{"compound": "P at the Ir(111)/N-terminated wurtzite AlN(000-1) coincidence interface", "system": "Ir-site substitutional solute 3.1 Å off the interface plane, 1 solute per 0.77 nm², 4:3 surface-cell ratio, 30° in-plane rotation, AlN under 1% and 1% strain", "method": "DFT-r2SCAN", "remark": "not checked against measurements; an idealized interface, with no sites tried inside the AlN", "segregation energy ΔE_seg from a bulk Ir substitutional site (negative if bound) [eV]": -1.08}